Ni-rich anti-phase boundary on the (1 1 1) plane with translation vector 1/2[1 -1 1] in NiAl (CsCl structure) / r2SCAN + Landauer transport (remark: this method missed its lab check on pure metals' clean boundaries) / specific resistance 0.284 fΩ m² / mean electron reflection probability 23.4 % / Landauer conductance per area 0.8257 ×10¹⁵ S/m²
Σ5 (210)[001] symmetric tilt grain boundary in bcc Ta / PBEsol + spin-orbit coupling + Landauer transport (remark: the same calculation in r2SCAN missed its lab check; may include another fault beside the boundary; may depend on the cell's size) / specific resistance 1.16 fΩ m² / mean electron reflection probability 67.3 % / Landauer conductance per area 0.5821 ×10¹⁵ S/m²
the bcc W(110) / 3.5 Si atoms per nm² / bcc W(110) junction, listed from the bottom up, close-packed rows parallel / PBEsol + spin-orbit coupling + Landauer transport (remark: the same calculation in r2SCAN missed its lab check on sharp joins of pure metals; an idealized interface) / specific resistance 1.07 fΩ m² / mean electron reflection probability 44.4 % / Landauer conductance per area 0.4153 ×10¹⁵ S/m²
face-centred cubic Ir(111) contact with a 7-atomic-layer rocksalt-structure TiN(111) interlayer, Ti-terminated, written from the bottom layer up, lattice-matched with 16:13:16 surface cells, strains up to 0.5%, close-packed rows misoriented by 14° at the lower interface and 14° at the upper, upper lead a twin of the lower / PBEsol + Landauer transport (remark: the same calculation in r2SCAN missed its lab check on sharp joins of pure metals; an idealized interface) / specific resistance 1.76 fΩ m² / mean electron reflection probability 77.0 % / Landauer conductance per area 0.4380 ×10¹⁵ S/m²
C54 TiSi2(001) / 7 atomic planes of N-terminated rock-salt TiN(111) / C54 TiSi2(001) junction, bottom → top, 3:7:3 in-plane cells, strain ε_max = 3%, twist between close-packed rows θ12 = 18° and θ23 = 18°, a < b < c / LAK + Landauer transport (remark: the same calculation in r2SCAN missed its lab check on sharp joins of pure metals; an idealized interface) / specific resistance 3.04 fΩ m² / mean electron reflection probability 62.4 % / Landauer conductance per area 0.2054 ×10¹⁵ S/m²
Σ11 (332)[1-10] symmetric tilt grain boundary in CsCl-type RuAl / r2SCAN + Landauer transport (remark: this method missed its lab check on pure metals' clean boundaries) / specific resistance 1.30 fΩ m² / mean electron reflection probability 64.3 % / Landauer conductance per area 0.4933 ×10¹⁵ S/m²
interface between bcc Mo(110) and C40-type TaSi2(0001), from bottom to top, interface supercell of 11:4 surface cells, strain no more than 2.2%, close-packed rows 11° off those of the crystal before / PBEsol + Landauer transport (remark: the same calculation in r2SCAN missed its lab check on sharp joins of pure metals; an idealized interface) / specific resistance 2.29 fΩ m² / mean electron reflection probability (incident from the lower Mo) 79.7 % / mean electron reflection probability (incident from the upper TaSi2) 31.0 % / Landauer conductance per area 0.2421 ×10¹⁵ S/m²
the Σ49 (853)[-111] symmetric tilt grain boundary in fcc Ir / PBEsol + Landauer transport (remark: the same calculation in r2SCAN missed its lab check) / specific resistance 0.666 fΩ m² / mean electron reflection probability 57.3 % / Landauer conductance per area 0.8603 ×10¹⁵ S/m²
asymmetric 48.2° grain boundary (5 -7 1)/(-1 -1 1) (Σ15) in L12 Zr3Al / r2SCAN + Landauer transport (remark: this method missed its lab check on pure metals' clean boundaries) / specific resistance 2.73 fΩ m² / mean electron reflection probability (incident from the (5 -7 1) grain) 58.8 % / mean electron reflection probability (incident from the (-1 -1 1) grain) 57.2 % / Landauer conductance per area 0.2122 ×10¹⁵ S/m²
L12 Al3Sc(111) / 11 atomic planes of Ta-terminated rock-salt TaN(111) / L12 Al3Sc(111) junction, written from the bottom layer up, lattice-matched with 4:13:4 surface cells, strains up to 2.1%, close-packed rows misoriented by 14° at the lower interface and 14° at the upper, upper lead a twin of the lower / LAK + Landauer transport (remark: the same calculation in r2SCAN missed its lab check on sharp joins of pure metals; an idealized interface) / specific resistance 4.46 fΩ m² / mean electron reflection probability 70.7 % / Landauer conductance per area 0.1585 ×10¹⁵ S/m²
Σ31 (51-60)[0001] symmetric tilt grain boundary in hcp Ru / PBEsol + Landauer transport (remark: the same calculation in r2SCAN missed its lab check; a lower structure may exist) / specific resistance 0.686 fΩ m² / mean electron reflection probability 49.6 % / Landauer conductance per area 0.7222 ×10¹⁵ S/m²
(32-53) twin boundary in hexagonal close-packed zirconium / PBEsol + Landauer transport (remark: the same calculation in r2SCAN missed its lab check; a lower structure may exist; may depend on the cell's size) / specific resistance 2.56 fΩ m² / mean electron reflection probability 57.5 % / Landauer conductance per area 0.2248 ×10¹⁵ S/m²